With transition-state theory on r2SCAN+rVV10 (no better than guessing on published processes), we obtain for the initial uptake of bis(ethylcyclopentadienyl)ruthenium after the inhibitor butanal (100 Pa; a layer with a one-molecule gap in each cell wherever it stays) on bare Co(0001) vs. methylated amorphous SiO2 standing in for SiOCH, σ(Si-CH3) = 2.8 nm⁻², σ(OH) = 1.4 nm⁻² (precursor partial pressure 10 Pa) (remark: this method missed its lab check on sticking probabilities; first steps on ideal surfaces, not a film's selectivity; one patch of a glass that a learned potential made; the slab may have a lower form; this approach missed its lab check on selectivity; uptake on Co(0001) is rough; uptake on SiOCH may be too high) a log10 of the uptake rate on Co(0001) over that on SiOCH (250 °C) of 4.8 and a log10 of the uptake rate on Co(0001) over that on SiOCH (350 °C) of 3.2.